- strontium magnesium oxide SrMg2O3 [Immm, orthorhombic]: MACE-MPA-0 (machine-learned potential) volume 13 Å^3/atom
- zirconium titanium carbide Zr2TiC2 [C2/m, monoclinic], (010) surface, 7.0 Å slab: r2SCAN+SOC (remark: doubtful: it includes the strain energy of another functional's geometry) surface energy 1.7 J/m2
- molybdenum rhodium phosphide MoRhP [Pnma, orthorhombic], (010) surface, 7.8 Å slab: SG4 near-Fermi-level density of states (DOS, window half-width ≈ 0.2 eV) 1.000 states/eV per atom
- S6 Se2 V1 W3 [Imm2, orthorhombic], S-site As (As_S) (next to 3 W), substitution level 1/12: mBEEF (remark: doubtful: it includes the strain energy of another functional's geometry) energy of substitution 2.1 eV
- intermetallic MoFeIr6 [P4/mmm, tetragonal], neutral Fe vacancy (VFe), 32-atom host supercell: PBEsol+DMFT (remark: not the ground state) largest long-lived d-shell local moment in the paramagnetic state 2.121 Bohr magnetons, maximum instantaneous local moment of a d shell 2.565 Bohr magnetons
- rocksalt gallium nitride [Fm-3m, cubic], Ga-site W (WGa), substitution level 1/16: LDA (remark: doubtful: it includes the strain energy of another functional's geometry) energy of substitution 2.1 eV
- O8 Si1 Sn6 [I-4m2, tetragonal], Sn-site Na (NaSn), substitution level 1/12: r²SCAN (remark: doubtful: the moment doesn't fit the electron count, so bands are partly filled on this k-mesh) net μ_spin per cell 0.776 Bohr magnetons, max. atomic spin moment ms 0.065 Bohr magnetons
- intermetallic Sc3CoIn [P6_3/mmc, hexagonal]: PET-OMat-S (machine-learned potential) bulk modulus 66 GPa